{"formula": "Cd2TeS", "sg": "P-4m2", "xc": "MACE-MPA-0+D3(BJ) (machine-learned potential)", "mixing energy relative to CdS and CdTe in the F-43m structure [meV atom⁻¹]": 30.57}
{"formula": "Cd4Te3S", "sg": "P-43m", "xc": "MACE-MPA-0+D3(BJ) (machine-learned potential)", "mixing energy relative to CdS and CdTe in the F-43m structure [meV atom⁻¹]": 17.60}